Calculated properties

beta-gallia, C$_\text{i}$ center, overall spin moment 0 μB when the defect charge is +2, 1 μB when it is +1 | r2SCAN (remark: one charge is never the lowest (negative U); from an extrapolated curve; such values missed their lab check) | reorganisation energy λ for q = +1, starting at the q = +2 equilibrium geometry: 1.19 eV | Huang–Rhys factor for lattice relaxation after the charge-state change +2 → +1, evaluated in charge state +1: 26
hfac adsorbed on Al-terminated θ-CuAl2(001), hfac: hexafluoroacetylacetonate | rev-vdW-DF2 (remark: the surface itself rearranges) | closest O(ads)–Al(surf) contact: 1.82 Å | closest C(ads)–Al(surf) contact: 2.05 Å | r$_{max}$(O–C), adsorbate-internal bonds: 1.51 Å | length of the longest C-C bond within the adsorbed species: 1.53 Å | r$_{max}$(C–F), adsorbate-internal bonds: 1.38 Å
Hf$_{0.5}$Zr$_{0.5}$O$_{2}$ with the monoclinic P21/c structure and 6.25% cationic substitution by Ce, Hf$_{15}$Zr$_{15}$Ce$_{2}$O$_{64}$ SQS supercell, one configuration, matched to the polar phase's (001) plane at +2% biaxial strain, own lowest-energy orientation | r2SCAN (remark: not checked against measurements) | film energy relative to the polar orthorhombic phase (Pca2_1) film: -73.2 meV per formula unit
the gas-phase dissociative electron attachment e⁻ + nPrCHO → nPr⁻ + HCO, parent molecule: butanal | r²SCAN-D4//ωB97X-D3(BJ) (remark: not checked against measurements) | thermochemical threshold at 0 K: 3.48 eV
BF$_{3}$ adsorption on the bare alpha-quartz SiO$_{2}$(0001) slab capped by siloxane bridges, molecular adsorbate, areal density 0.70 nm⁻² | r²SCAN+rVV10 (remark: not checked against measurements) | E$_{ad}$ (negative values indicate attraction to the surface): -0.31 eV
a-InGaZnO$_{4}$ (cooling rate 270 K/ps), In atom (bonded to 5 O; 3.42 Å from the defect) at an O vacancy holding two H (charge +2; as one H on metal and a hydroxyl; the missing O was bonded to 1 In, 1 Ga and 2 Zn; nearest metals Ga at 1.8 Å, In at 2.1 Å, Zn at 2.4 Å, Zn at 2.5 Å and In at 3.5 Å) | HSE06 on r²SCAN geometries (remark: such values missed their lab check, which had only other elements; a learned potential made the glass) | ¹¹⁵In NQCC (C_Q): -106 MHz
Cl substituting for Si at the coincidence interface of tetragonal WSi2(110) with Si-terminated 3C-SiC(111), solute replacing the most compressed Si atom, one per 0.71 nm², 4:9 surface-cell coincidence, 0.2° rotation, strain on SiC -1.7% and -2.5% | r2SCAN (remark: not checked against measurements; an idealized interface, with no sites tried inside the SiC) | segregation energy relative to a substitutional site in bulk WSi$_{2}$ (negative = favorable segregation): -0.92 eV
otherwise H-covered Si(110), reaction Br* + H* → HBr(g) (recombinative desorption) at two top atoms that surface each other across a trough (Ge-Br and Ge-H), 1.25 nm² cell | rev-vdW-DF2//r²SCAN+rVV10 (remark: not checked against measurements) | energy change of reaction, final state = separated products: 2.45 eV
vacuum-separated HfO$_{2}$ ($\bar{1}$11) slab containing 5 cation layers and constructed from the monoclinic structure (space group P21/c), under +3% biaxial strain, clean surfaces | r²SCAN+rVV10 (remark: not checked against measurements) | surface energy γ (mean of both faces, relative to the equally strained crystal): 1.61 J/m² | E − E$_{bulk}$(monoclinic P21/c, unstrained): 540.6 meV per cation | total energy of the uncleaved crystal at matching strain relative to that of undeformed monoclinic bulk (space group P21/c): 77.0 meV per cation | absolute value of the vacuum-level discontinuity across the film: 0.00 eV
uncovered TiN(100) vs. amorphous Si$_{3}$N$_{4}$ functionalized with NH$_{2}$ at 4.3/nm² and NH at 4.3/nm², initial uptake of RuO4 after the inhibitor CF3COOH (100 Pa; a full layer wherever it stays), precursor pressure at the surface 10 Pa | transition-state theory on rev-vdW-DF2//r²SCAN+rVV10 (no better than guessing on published processes) (remark: this method missed its lab check on sticking probabilities; first steps on ideal surfaces, not a film's selectivity; one patch of a glass that a learned potential made; the limits are for a further step that takes 1 s or no time; the slab has a lower form; this approach missed its lab check on selectivity; uptake on Si3N4 is rough; uptake on TiN(100) is rough) | lower-bound estimate of the decadic logarithm of the uptake-rate ratio of TiN(100) to Si$_{3}$N$_{4}$ at 350 °C: 4.5 | upper limit of the common logarithm of the ratio of the uptake rate on the (100) surface of TiN to that on Si$_{3}$N$_{4}$ at 350 °C: 6.3
amorphous GaF$_{3}$ (a-GaF$_{3}$), reaction Ga(CH3)2* + F* + Al(CH3)3(g) → Ga(CH3)3* + AlF(CH3)2(g) at a top Ga atom (originally bonded to 5 F), cell area 1.39 nm² | RPBE//r²SCAN+rVV10 (remark: not checked against measurements; a state may be metastable; one site of one small amorphous model) | ligand uptake energy (negative = exothermic): -1.18 eV
In substituting for Ta in amorphous Ta$_{4}$N$_{5}$, mean across local environments, one per site | PBEsol on r²SCAN geometries (remark: not checked against measurements; a learned potential made the glass; only 1 site gave a value; sites were chosen for an easy hop of the host's atom) | E$_{m}$ (hop into adjacent Ta vacancy): 0.95 eV | relative activation energy for vacancy hopping vs Ta (barrier difference less binding): 0.11 eV
Ca_Al substitutional defect at the 180° DW on (21$\bar{3}$0) in wz-AlN, kinked IDB*, kink spacing 2½ cells, migrating by kink motion, charge state -1, one defect per 82 Å² of wall | r²SCAN+rVV10 (remark: not checked against measurements; uncorrected for its images' field, which can attract the wall) | E$_{a}$ for the wall step through the defect, easier direction: 0.807 eV | E$_{b}$ (wall step through the defect, harder direction): 0.842 eV | E$_{a}$ for domain-wall motion past the defect (overall, easy direction): 1.298 eV | overall barrier to wall passage through the defect, higher-barrier direction: 1.334 eV
free-standing brookite TiO$_{2}$(100) slab with 6 cation layers, indexed with a = 9.2 Å, b = 5.4 Å, c = 5.1 Å, O adatoms in a peroxo configuration, 1 per 28 Å² cell on each face | r²SCAN+rVV10 (remark: not checked against measurements) | ⟨d$_{M}$–O⟩ for surface μ_2-O: 1.83 Å | average Bader charge on surface O atoms bonded to 2 cations: -1.03 e | ⟨d$_{M}$–O⟩ for surface μ_3-O: 1.94 Å | average Bader charge on surface O atoms bonded to 3 cations: -1.16 e | mean bond length of peroxide O bound to 2 cations (at the surface): 2.02 Å | mean Bader charge of peroxide O bound to 2 cations (at the surface): -0.56 e
bare MgO(100), N atom (bonded to 2 C and Ti, and to Mg of the surface; N-C 1.46 Å, N-Ti 1.96 Å, N-surface Mg 2.36 Å) of intact adsorbed Ti(NMe2)4, coverage 0.71 per nm² | r²SCAN+rVV10 | vertical position with respect to the top non-H surface atom prior to adsorption: 2.4 Å
tetragonal (P42/nmc) HfO2 with Y on 6.25% of the cation sites and F on 3.12% of the anion sites, stress-free, one quasi-random Hf30Y2O62F2 cell | r2SCAN (remark: the same calculation in r2SCAN+rVV10 missed its lab check; the tetragonal cell is distorted, and is tetragonal only on average; the cell is held, and may deform if free) | mean static relative permittivity at constant strain: 32.9 | smallest eigenvalue of the static ε$_{r}$ tensor at zero strain change: 19.5 | ε$_{2}$^S (static, ε$_{1}$^S ≤ ε$_{2}$^S ≤ ε$_{3}$^S, principal values): 35.4 | largest eigenvalue of the static dielectric tensor at fixed strain: 43.8